Computed values

We ran rMS-RPBEl on LiYPtSn (F-43m) and found that its hole conductivity effective mass (directional harmonic mean) is 0.248 m0.

When RhLiNa2Cl6 (No. 146) is calculated with r2SCAN+rVV10+SOC (remark: doubtful), the hole conductivity effective mass (directional harmonic mean) is 5.452 m0.

When Ga5P2As2Sb (No. 44) is calculated with DFT-r2SCAN, the hole conductivity effective mass (directional harmonic mean) is 0.151 m0, the Hill-averaged shear modulus GH is 47.14 GPa, the E_Hill is 116.6 GPa, the Poisson's ratio (Voigt–Reuss–Hill average) is 0.237 and the empirically estimated Vickers hardness is 7.118 GPa.

We ran DFT-PBEsol on AgNa2RbO2 (No. 58) (remark: doubtful) and found that its hole conductivity effective mass (directional harmonic mean) is 6.529 m0.

When BeCN2 (No. 119) is calculated with DFT (LDA) (remark: doubtful), the hole conductivity effective mass (directional harmonic mean) is 0.731 m0.

We ran r2SCAN+D3(BJ) on TiZrNa2RbCsO6 (No. 38) (remark: doubtful) and found that its hole conductivity effective mass (directional harmonic mean) is 1.649 m0.

We ran rMS-RPBEl on Al3As2N (No. 36) and found that its hole conductivity effective mass (directional harmonic mean) is 0.517 m0.

When HgCdSr4As4 (No. 8) is calculated with SG4 (remark: doubtful: the gap is so narrow that the bands may be inverted), the hole conductivity effective mass (directional harmonic mean) is 0.153 m0.

We ran DFT-r2SCAN on MgTlInZnF6 (F-43m) (remark: doubtful) and found that its hole conductivity effective mass (directional harmonic mean) is 1.248 m0.

When TlAgRb2I4 (No. 10) is calculated with AK13 (remark: doubtful), the hole conductivity effective mass (directional harmonic mean) is 2.381 m0.

We ran DFT (LDA) on Zn4Cd4S5Se3 (No. 156) and found that its hole conductivity effective mass (directional harmonic mean) is 0.266 m0.

When Zn2Cd3SeTe4 (No. 119) is calculated with SG4, the hole conductivity effective mass (directional harmonic mean) is 0.161 m0, the Hill-averaged shear modulus GH is 16.33 GPa, the E_Hill is 43.85 GPa, the C11 is 72.67 GPa and the C12 is 27.20 GPa.

When MgLiKTe2 (No. 119) is calculated with DFT-PBEsol, the hole conductivity effective mass (directional harmonic mean) is 0.656 m0, the Hill-averaged shear modulus GH is 7.89 GPa, the E_Hill is 20.91 GPa, the C11 is 45.86 GPa and the C12 is 6.87 GPa.

We ran EV93 on Nb2SrCa2BaO9 (No. 164) (remark: doubtful) and found that its hole conductivity effective mass (directional harmonic mean) is 2.108 m0.

When TiLi2Se3 (No. 44) is calculated with optB88-vdW (remark: doubtful), the hole conductivity effective mass (directional harmonic mean) is 1.497 m0.

We ran WC on ZnMg3Cd2S2Se4 (No. 1) and found that its hole conductivity effective mass (directional harmonic mean) is 0.416 m0 and its E_mix (ref. CdZn2SSe2 and CdMg2SSe2, both Imm2) is 1.622 meV per atom.

We ran LAK on GaScZnS3Te (No. 1) (remark: doubtful) and found that its hole conductivity effective mass (directional harmonic mean) is 1.624 m0.

We ran AM05 on SnAg2BaS3Se (No. 1) and found that its hole conductivity effective mass (directional harmonic mean) is 0.441 m0.

We ran LDA (VWN) on MgCdZn2O4 (Cmmm) (remark: doubtful) and found that its hole conductivity effective mass (directional harmonic mean) is 0.835 m0.

We ran DFT-r2SCAN on Ba3Se2Te (No. 164) and found that its hole conductivity effective mass (directional harmonic mean) is 0.580 m0.

We ran DFT-r2SCAN on Ba2K2AsP (No. 115) (remark: doubtful) and found that its hole conductivity effective mass (directional harmonic mean) is 1.308 m0.

We ran AK13 on Cs2AlGaF8 (I4/mmm) (remark: doubtful) and found that its hole conductivity effective mass (directional harmonic mean) is 3.100 m0.

When ZrHf2Ca3O9 (No. 65) is calculated with AK13 (remark: doubtful), the hole conductivity effective mass (directional harmonic mean) is 1.611 m0.

When GaIn5Se6 (No. 8) is calculated with rVV10, the hole conductivity effective mass (directional harmonic mean) is 0.264 m0, the Hill-averaged shear modulus GH is 14.05 GPa, the E_Hill is 35.95 GPa, the Γ-point frequency of the computational cell's topmost phonon branch is 237.5 cm-1, the E_mix (ref. GaSe and InSe, both C2/m) is 5.013 meV per atom and the Poisson's ratio (Voigt–Reuss–Hill average) is 0.280.